With DFT (r2SCAN), we obtain for Ge:S (Fd-3m, [S] = 3.4×10²⁰ cm⁻³, 0.781% of Ge sites) (neutral dopant in a -43m configuration, repeated periodically, cell clamped at the dopant-free r2SCAN lattice) (remark: not checked against measurements) an interatomic distance from S averaged over its first nearest neighbors (1NN) of 2.537 angstrom, a magnitude of the S off-centring from the lattice site of 0.00 angstrom and a mean NN distance dNN of the replaced atom (undoped host) of 2.458 angstrom.